Simulation summary

compound, space group, system, functional, remark, result
Ge2 Ni3 Ru1 Si2, #38, +2% uniaxial deformation along [010], SG4, -, electronic density of states near the Fermi level (within about 0.2 eV) 0.197 states/eV per atom
Pb1 S2 Se2 W1, #164, -, LDA (VWN), -, electronic density of states near the Fermi level (within about 0.2 eV) 0.378 states/eV per atom
C2 Cr1 Mo1, #187, -, GGA-PBEsol, -, electronic density of states near the Fermi level (within about 0.2 eV) 0.264 states/eV per atom; mean carrier speed at the Fermi energy 4.306 10⁵ m/s; G_VRH 247.6 GPa; VRH-averaged elastic modulus E 605.7 GPa; C11 625.6 GPa; C12 214.9 GPa
Cu1 Pd2 Zr3, #65, -, GGA-PBEsol, -, electronic density of states near the Fermi level (within about 0.2 eV) 1.036 states/eV per atom
Cd4Pd2GaAl, P-6m2, -2.4% biaxial strain in the (0001) plane, r2SCAN+rVV10, -, electronic density of states near the Fermi level (within about 0.2 eV) 0.192 states/eV per atom
Al1 Fe2 Nb1, #123, -, GGA-PBEsol, -, electronic density of states near the Fermi level (within about 0.2 eV) 0.511 states/eV per atom; mean carrier speed at the Fermi energy 1.837 10⁵ m/s; G_VRH 108.7 GPa; VRH-averaged elastic modulus E 278.6 GPa; C11 361.6 GPa; C12 148.6 GPa
Cu3 Fe1 Ni3, #160, -, BEEF-vdW, -, electronic density of states near the Fermi level (within about 0.2 eV) 0.902 states/eV per atom; spin polarisation in the vicinity of the Fermi level -58.86 %; highest spin moment of any atom 2.492 μB
Pd5 Ti3, #123, -1.2% uniaxial deformation along [100], optB88-vdW, -, electronic density of states near the Fermi level (within about 0.2 eV) 0.714 states/eV per atom
Ga1 Mg3 Y4, #123, +4.5% (001) biaxial strain, HSE, -, electronic density of states near the Fermi level (within about 0.2 eV) 0.729 states/eV per atom
ordered In0.5Al0.5P0.5Sb0.5, #156, -, PBEsol+D3(BJ), -, electronic density of states near the Fermi level (within about 0.2 eV) 0.116 states/eV per atom
Co4 Ga1 Ru3, #123, keeping the Fe3Co4Ga lattice, WC, -, electronic density of states near the Fermi level (within about 0.2 eV) 1.360 states/eV per atom; spin polarisation in the vicinity of the Fermi level -26.88 %; highest spin moment of any atom 1.267 μB
PtPdSi2, P4/mmm, -, r²SCAN, -, electronic density of states near the Fermi level (within about 0.2 eV) 0.342 states/eV per atom; mean carrier speed at the Fermi energy 9.010 10⁵ m/s
tetragonal U3Si, -, -, GGA-PBEsol, -, electronic density of states near the Fermi level (within about 0.2 eV) 2.097 states/eV per atom
ordered Ga1.5Al0.5NAs, #6, -, GGA-PBEsol, -, electronic density of states near the Fermi level (within about 0.2 eV) 0.135 states/eV per atom
LiAl2, Fm-3m, -, GGA-PBEsol, -, electronic density of states near the Fermi level (within about 0.2 eV) 0.370 states/eV per atom; mean carrier speed at the Fermi energy 11.00 10⁵ m/s; G_VRH 16.47 GPa; VRH-averaged elastic modulus E 44.20 GPa; C11 62.63 GPa; C12 38.66 GPa
Co2FeNiS6, R3, -, GGA-PBEsol, -, electronic density of states near the Fermi level (within about 0.2 eV) 0.449 states/eV per atom
Cu1 Sb3 Ti2, #115, keeping the CuTa2Sb3 lattice, GGA-PBEsol, -, electronic density of states near the Fermi level (within about 0.2 eV) 0.794 states/eV per atom; G_VRH 58.37 GPa; VRH-averaged elastic modulus E 147.4 GPa; C11 167.7 GPa; C12 91.91 GPa; C13 60.81 GPa
BaHg2P2, P-3m1, -, r²SCAN, -, electronic density of states near the Fermi level (within about 0.2 eV) 0.053 states/eV per atom
Cd1 Pd2, #194, -, rSCAN, -, electronic density of states near the Fermi level (within about 0.2 eV) 0.296 states/eV per atom
Cr3 Cu7, #12, -, HSE, not the ground state, electronic density of states near the Fermi level (within about 0.2 eV) 0.250 states/eV per atom; spin polarisation in the vicinity of the Fermi level 14.08 %; highest spin moment of any atom 3.861 μB
Nb4 Ti1, #87, -, HSE, -, electronic density of states near the Fermi level (within about 0.2 eV) 1.204 states/eV per atom
Co6 Cu1 Pd1, #25, -, GGA-PBEsol, -, electronic density of states near the Fermi level (within about 0.2 eV) 0.967 states/eV per atom; spin polarisation in the vicinity of the Fermi level -68.11 %; highest spin moment of any atom 1.648 μB
InTaNi2, P4/mmm, on the lattice of AlTaNi2, HSE, -, electronic density of states near the Fermi level (within about 0.2 eV) 0.570 states/eV per atom; mean carrier speed at the Fermi energy 5.759 10⁵ m/s; C11 247.4 GPa; C12 316.6 GPa; C13 292.6 GPa; C33 340.3 GPa
Co5 Fe2 Ni1, #139, -, BEEF-vdW, -, electronic density of states near the Fermi level (within about 0.2 eV) 0.961 states/eV per atom; spin polarisation in the vicinity of the Fermi level -69.05 %; highest spin moment of any atom 2.676 μB